Simulation summary

| Crystal | Space group | Case | Theory | E_vac − E_CBM [eV] | experiment |
|---|---|---|---|---|---|
| PbCdTe2 | R-3m | (11-20) slab, 8.8 Å film | DFT-PBEsol | 4.3 | - |
| monoclinic ZrO2 | - | (010) slab, 7.9 Å film | DFT-PBE | 1.7 | ZrO2 (phase not stated): electron affinity 2.07 eV |
| orthorhombic perovskite NaSbO3 | - | (100) slab, 5.5 Å film | HSE06@PBE | 4.5 | - |
| LiNbO3-type ZnSnO3 | R3c | (11-20) slab, 5.4 Å film | DFT (LDA) | 5.8 | - |
| alpha-GeTe | R3m | (11-20) surface, 8.5 Å film | DFT (r2SCAN) | 4.1 | GeTe (R3m): electron affinity 4.2 eV (2e+20 carriers per cm³, from Al-Al2O3-GeTe junction, tunnelling) |
| ordered Ga0.5Al0.5Sb | P3m1 | (11-20) slab, 8.7 Å film | DFT-PBE | 3.9 | - |
| gallite (CuGaS2) | - | (110) slab, 7.6 Å film | DFT-PBE | 4.1 | - |
| CdTeMoO6 | P-421m | sheet, 2 layers | DFT (LDA) | 5.3 | - |
| hexagonal InGaO3 | P63/mmc | (10-10) surface, 11.5 Å film | DFT-PBEsol | 5.0 | - |
| AlN | - | (10-10) slab, 10.9 Å film | MS2 | 2.9 | AlN (wurtzite, P63mc): electron affinity 1.9 eV (298 K) |
| distorted antiperovskite Ca3NAs | - | (001) slab, 13.3 Å film | PBEsol+D3 | 0.3 | - |
| In2AlP2Sb | Imm2 | (100) slab, 6.3 Å film | HSE06@PBE | 4.5 | - |